LaFe10Ga3C [Fmm2] by r2SCAN -> rigidity modulus 63 GPa, Young's modulus E 163 GPa
LuCuSn [P6_3mc], (10-12)-oriented surface by RPBE -> adsorption energy of atomic oxygen at the GGA-RPBE level -2.36 eV, ΔE_ads(OOH) at the RPBE level 2.21 eV, RPBE adsorption energy of O relative to that of OOH -4.57 eV
In5Si [Cmmm] by r2SCAN -> formation energy per atom 0.18 eV atom⁻¹
YSi3 [I4/mmm], (301)-oriented surface by r2SCAN -> work function 3.95 eV